- an O vacancy near the interface of amorphous HfO2 on amorphous In2O3, 0.3 Å into the amorphous In2O3 from interface 2, at a site bonded to 2 Hf + 2 In: TASK (remark: one site in one model; one charge is only metastable; the defect moves or rebonds away from this site; not converged with the cell's size; a lower structure may be missing; the same calculation in HSE06 missed its lab check) (+2/0) charge transition level above the VBM of amorphous In$_2$O$_3$ 3.16 eV